Crystal & Symmetry & Functional & Mean Bader charge (Ba) [e] & Mean Bader charge (Sr) [e] & Mean Bader charge (Mg) [e] & Mean Bader charge (Al) [e] \\
\hline
BaSrMgAl & F-43m & r2SCAN & 0.95 & 1.22 & -0.52 & -1.66 \\